Computed values

According to binary-encounter-Bethe (BEB) theory on G0W0 levels//ωB97X-D3(BJ), gaseous Al(SiH3)3 (name: tris(silyl)aluminium) (remark: not checked against measurements) has a total EI cross section (10 eV) of 0.266 Å², a total EI cross section (12 eV) of 1.24 Å², a total EI cross section (15 eV) of 4.39 Å², a total EI cross section (20 eV) of 9.40 Å², a total EI cross section (30 eV) of 15.3 Å² and a total EI cross section (50 eV) of 18.3 Å². At the rev-vdW-DF2//r2SCAN+rVV10 level, the removal of one surface atom as PdO(g) on clean Pd(111) surface after uptake of 11.4 O atoms/nm² (0.79 nm² surface cell) (remark: not checked against measurements; a rebuilt layer, which a real surface needn't reach; an upper bound; its electronic state is in doubt; r2SCAN+rVV10's magnetism here may be an artefact) shows a lowest-energy removal cost among the sites examined, any ligands taken off the surface of 4.22 eV. According to ωB97M(2) with measured sublimation enthalpies, the reaction Co(acac)2(g) + 5/3 (CH3)2NNH2(g) → Co(s) + 5/3 CH3NCH2(g) + 5/3 HCN(g) + 4 CO(g) + 13/3 CH4(g) (acac: acetylacetonate) (remark: the same calculation in ωB97M-V missed its lab check) has a ΔH(298 K) of reaction of 2.32 eV. According to r2SCAN, Si at the Σ11 symmetric tilt grain boundary of bcc W with boundary plane (332) and tilt axis [1-10] (most stable interstitial segregation site, A = 0.94 nm² per solute atom) (remark: this method missed its lab check) has an E_seg relative to a substitutional site in bulk W (negative if bound) of -0.69 eV. At the ωB97M-V/SMD//B3LYP-D4 level, the first intermediate in the aqueous cleavage of the Ge-N bond of GeF3-NHGe(OH)3 (a cluster model of the oxidised surface of a nitride of Ge) by F⁻ (3 further explicit waters, etchant at 1 mol/L, associative path; at this point: adduct) shows a Wiberg bond index of the Ge–N bond to the leaving group of 0.84, an IAO-derived charge of the germanium center of 1.85 e and an IAO charge q(N) of the leaving atom of -1.10 e. At the HSE06 on r2SCAN geometries level, a Zn atom (neighbours O at 1.90, 1.91 and 1.94 Å; nearest metal In at 2.97 Å; 3.68 Å from the defect) at interstitial H (charge +1; as a hydroxyl; nearest metals Ga at 2.4 Å, In at 2.6 Å, In at 2.7 Å, Zn at 2.8 Å and In at 3.0 Å) in amorphous In-Ga-Zn-O (In:Ga:Zn = 3:1:1) (remark: such values missed their lab check; a learned potential made the glass) shows a zinc-67 quadrupolar coupling C_Q of 48.7 MHz and an electric field gradient asymmetry parameter of 0.17. According to HSE06-D3(BJ)//r2SCAN+rVV10, the etch step (*Ge)(*Si)GeF2 + HF(g) + H2O(g) → (*Si)GeF3 + *GeH + H2O(g) (HF breaking the Ge-Ge back bond, with H2O as the proton's relay; once the site has reacted with 1 HF) on (100)-oriented Si0.5Ge0.5 with a 2×1 surface whose dimer atoms each carry one H (at the Ge initially bonded to F at 1.75 and 1.77 Å, Si at 2.39 Å and Ge at 2.42 Å, breaking its 2.42 Å bond, 1.22 nm² cell) (remark: not checked against measurements; one random arrangement of the alloy) has a co-adsorption energy of the two reactant molecules (negative if bound) of -0.87 eV, an overall reaction energy (isolated reactants to isolated products) of 0.13 eV, a reaction energy ΔEr (free reactants to adsorbed products, desorption excluded) of -0.20 eV and a desorption energy E_des of the volatile product of 0.33 eV. At the HSE06 level, Sr on the Hf site in monoclinic hafnium(IV) oxide (charge -1, spin 1/2, about C1 symmetry, nucleus: Hf with 7 O at 2.04 to 2.23 Å, 6.77 Å from the atom with the most spin) (remark: this charge is never the stable one; the isotropic part lacks core polarization) shows a principal component of A(¹⁷⁷Hf) with the smallest absolute value of 1.81 MHz, a ¹⁷⁷Hf HFC principal value Aii (second largest in magnitude) of 1.87 MHz and a ¹⁷⁷Hf principal hyperfine coupling constant (largest in magnitude) of 2.52 MHz. According to HSE06, V_O defect in the interface region of a-La2O3 on a-HfO2 (a-HfO2 side of interface 1, d = 0.5 Å) (remark: one site in one model; this method missed its lab check) has a (+1/0) charge transition level above the a-La2O3 VBM of 3.62 eV. At the HSE06 level, the oxygen vacancy near the interface of a HfO2/SiO2 bilayer on (001)-oriented Si0.75Ge0.25 strained to the lattice parameter of Si (2.5 Å into amorphous SiO2 from interface 1, the upper Si0.75Ge0.25(001) face against SiO2, site bonded to 2 Si) (remark: one site in one model) shows a total spin magnetization in charge state +1 of 1 Bohr magnetons, a shortest distance between Si atoms on opposite sides of the vacancy, charge state +1 of 4.34 Å and a Hirshfeld spin moment of the Si atom carrying the most spin, charge state +1 of 0.68 Bohr magnetons. At the RPBE level, a single Pt adatom on Ag(110) (remark: the same calculation in r2SCAN+rVV10 missed its lab check on metal adatoms; the adatom is metastable, as it's lower once it enters or rearranges the surface) shows an adsorption energy referenced to the isolated gas-phase atom (negative if bound) of -4.003 eV. According to r2SCAN+rVV10, a shorted metal/ZnO/metal structure ((0001)-oriented wurtzite film, Zr(0001) electrodes) (8 cation planes thick, hcp Zr strained to fit the film, single domain) (remark: not checked against measurements; an interface reacted; a band edge is near the Fermi level in r2SCAN+rVV10, so carriers may spill into the film) has an out-of-plane polarization change ΔPz from the layered hexagonal phase to the film-center structure at zero field of 84.9 μC cm⁻². At the transition-state theory on r2SCAN+rVV10 level, the etch step *RuO3 + *Cl → RuO3Cl(g) (the Ru is an adatom, and takes Cl from the terrace) on Ru(10-10) + 1.1 Cl nm⁻² (terrace) (0.92 nm² surface cell) (remark: not checked against measurements; r2SCAN+rVV10's magnetism here may be an artefact; the products lie above the transition state; the saddle may be that of another motion) shows a base-10 logarithm of the rate constant over the barrier, in s⁻¹, at 25 °C of 3.7, a base-10 logarithm of the rate constant over the barrier, in s⁻¹, at 250 °C of 7.5 and a base-10 logarithm of the rate constant over the barrier, in s⁻¹, at 600 °C of 9.6. At the r2SCAN ΔSCF level, Zr on the Al site next to C on the Al site in α-aluminum(III) oxide (R-3c) (charge +2, atom: O with 1 C at 1.30 Å and 1 Al at 2.01 Å, 1.3 Å from the defect) (remark: such values missed their lab check) shows an O 1s BE shift vs. pristine crystal of 3.15 eV, an O 1s initial-state CLS vs. defect-free bulk of 3.25 eV and a core-hole screening component of the oxygen 1s XPS chemical shift vs. the defect-free crystal of -0.10 eV. At the PBEsol level, the bcc Mo Σ13 (510)[001] symmetric tilt grain boundary containing Sb (areal solute density 1/0.76 nm⁻²) (remark: only its sign in r2SCAN was checked against measurements) shows a free-surface minus interface segregation energy per solute atom (Rice-Wang, negative = embrittling), with the solute at its as-cleaved surface site of -1.91 eV. According to r2SCAN, a vacant O site with 2 N occupying 2 adjacent O sites, near the amorphous Al2O3/amorphous InGaZnO4 interface (a-InGaZnO4 side of interface 2, d = 0.7 Å) (remark: one site in one model; a metastable level in HSE06; the glass itself may hold the carrier; involves a charge at which two N have bonded as N2 or its anion; the defect moves or rebonds away from this site; includes a wider rearrangement of the stack; the same calculation in HSE06 missed its lab check) has a (+2/+1) charge transition level above the a-InGaZnO4 VBM of 0.67 eV.